Simulation summary

Task: estimate the PET-OMat-S (machine-learned potential) result for the orthorhombic Co1 Ge1 Zr1 (001) surface in Pnma (10.7 Å film).
Answer: surface energy 2.11 J/m2

Task: estimate the TM result for the tetragonal Ba2 Bi3 O2 Sr4 (101) surface in I4/mmm (9.9 Å film) (remark: doubtful: it includes the strain energy of another functional's geometry).
Answer: surface energy 0.61 J/m2

Task: estimate the r²SCAN+SOC result for the orthorhombic Hf1 Nb2 Sb1 (001) surface in Cmcm (5.3 Å film) (remark: doubtful: it includes the strain energy of another functional's geometry).
Answer: surface energy 1.90 J/m2

Task: estimate the MACE-MPA-0 (machine-learned potential) result for the hexagonal C1 Nb1 Ru1 Zr1 (112̄0) surface in P6̄m2 (6.2 Å film).
Answer: surface energy 1.97 J/m2